DFT results

Nb3HfCN3 in Amm2, No. 38 by PET-OMat-S (machine-learned potential) → volume 11.4 Å³/atom
Ba4HfSnPb2O12 in Cmmm, on the lattice of Ba4HfSnTi2O12 by DFT-LDA → calculated smallest direct gap 1.152 eV
ordered Mg0.5Zn0.5O in Pmc21, No. 26, +1.6% uniaxial strain along [100] by PET-MAD-S 1.6 (machine-learned potential) → volume 11.8 Å³/atom
Ag3Ni in P4/mmm, No. 123, -1% uniaxial strain along [110] by GGA-PBEsol (remark: without LO-TO splitting) → highest zone-center phonon frequency 223 cm-1
Pb2Mo in P6222, No. 180 by DFT-LDA → lowest optical phonon at the zone centre (negative if imaginary) 51.20 cm⁻¹
Ba2OsAlO6 in Fm-3m by LAK (remark: not the ground state; doubtful: a missing or small moment may come from starting with too little spin, or none) → volume 12.7 Å³/atom
barium pernitride (BaN2) in I4/mmm, No. 139 by GGA-PBEsol → density of states within about 0.2 eV of the Fermi level 0.555 states/eV per atom, mean Fermi velocity 5.454 10⁵ m/s
Ge2Zr3O10 in R-3m, at 2 GPa by mBJ → mean electron effective mass 1.55 m_e
Sn3S2Se4 in P-3m1, No. 164, P-3m1 order with 33% unlike pairs by r2SCAN+D3(BJ) → formation energy -0.48 eV/atom
WMo in Cmmm by GGA-PBEsol → volume 15.5 Å³/atom
PdNi in P-6m2, No. 187 by PBE+D2 → density of states within about 0.2 eV of the Fermi level 1.931 states/eV per atom, spin polarisation near the Fermi level -83.50 %, largest spin moment on one atom 0.814 μB
GeBiSbTe4 in C2/m, +0.5% biaxial strain in the (010) plane by GGA-PBEsol → calculated band gap 0.00 eV; vs measured: unstrained GeBiSbTe4 (trigonal, R-3m): band gap 0.2 eV
potassium azide (KN3) in P4/mmm, No. 123, on the lattice of RbN3 by HSE06@PBE → calculated smallest direct gap 4.813 eV
ZnCs2S2O6 in R-3m, No. 166 by GGA-PBEsol → density 4.498 g/cm³, mean distance to the nearest neighbour 1.875 Å, lattice constant a 5.410 Å, lattice constant c 21.47 Å, mean distance from the Zn site to its 6 nearest neighbours 2.158 Å
TiB2 in P6/mmm, on the lattice of HfB2 by GGA-PBEsol → mean distance to the nearest neighbour 2.039 Å, mean distance from the Ti site to its 12 nearest neighbours 2.502 Å
MnZrBa2O6 in Fm-3m, No. 225 by PBE+U → net magnetic moment 0.00 μB/atom